Simulation summary

Hf3Zr3C2N4 [P3m1], neutral Zr vacancy (site 3 of 3), 36-atom cell
functional: HISS
density of states within about 0.4 eV of the Fermi level: 0.187 states/eV per atom

YScAg4 [P-1, no. 2]
functional: PBEsol
density of states within about 0.4 eV of the Fermi level: 0.423 states/eV per atom